DFT results

Calculations on SnLuLa2 [P4/mmm, No. 123] with phonons alone in r2SCAN, at 300 K yield a 300 K mean free path of conduction electrons of 2.3 nm.